Calculated properties

[Co(NO$_3$)$_2$(H$_2$O)$_3$] (solvent: water), octahedral, quartet, ligand bound by 3 O; ligand, in any protonation state: nitrate | B3LYP-D4/C-PCM with 12 explicit outer waters | ⟨r(Co–O_lig)⟩ 2.186 Å | average Co–O$_w$ bond distance 2.084 Å | number of hydrogen bonds donated to outer-sphere water molecules 6 | number of H-bonds accepted from outer-shell waters 6
aqueous-phase [Co(HO$_2$)(H$_2$O)$_5$]+, octahedral, quartet, ligand bound by 1 O, protonated at O; ligand, in any protonation state: peroxide | B3LYP-D4/C-PCM with 12 explicit outer waters | ⟨r(Co–O_lig)⟩ 2.007 Å | average Co–O$_w$ bond distance 2.164 Å | number of hydrogen bonds donated to outer-sphere water molecules 9 | number of H-bonds accepted from outer-shell waters 5